Within r²SCAN, the (001) surface of Ag2Co2Te5Se in Pmmn is found to have a surface energy of 0.4 J/m².